DFT results

crystal	space group	case	functional	remark	transition level above valence band (+2/+1) [eV]	transition level below conduction band (+2/+1) [eV]
MoSr3O6	P2_1/c	point defect V_O	DD-RSH-CAM	further charges may be stable; From another starting structure this defect rearranged the whole cell, so a lower form exists, its energies are upper limits, and its levels may be wrong	3.65	1.29